1. N on O's site near the interface of amorphous HfO2 on amorphous In3GaZn2O8, 6.4 Å into the amorphous In3GaZn2O8 from interface 1: HSE06 (remark: one site in one model; shallow levels aren't counted; includes a wider rearrangement of the stack; a more oxidized form may be more stable; its depth differs with its charge) most stable defect charge state with the Fermi energy at the amorphous In3GaZn2O8 valence-band edge 5 e